| crystal | system | functional | result |
|---|---|---|---|
| the transition state of the gas-phase ligand exchange Pt(CH3)2(cod) + GeH4 → PtH(CH3)(cod) + GeH3CH3 | singlet path, step 1 of 2; cod: 1,5-cyclooctadiene | ωB97X-D3(BJ) | Ge-C distance (bond that the reaction forms) 3.08 Å; Ge-C Mayer bond order (bond that the reaction forms) 0.03 |
| exchange reaction GeH2(CH2CH3)2(g) + Zn(C2H5)2(g) → GeH(CH2CH3)3(g) + ZnH(C2H5)(g) | - | ωB97X-D3(BJ) | Ge-C distance (new bond in the first product) 1.96 Å; Ge-C Mayer bond order (new bond in the first product) 1.03; Hirshfeld charge on the Ge in the first product 0.34 e; Zn-H distance (new bond in the second product) 1.54 Å; Zn-H Mayer bond order (new bond in the second product) 0.94; Hirshfeld charge on the Zn in the second product 0.41 e |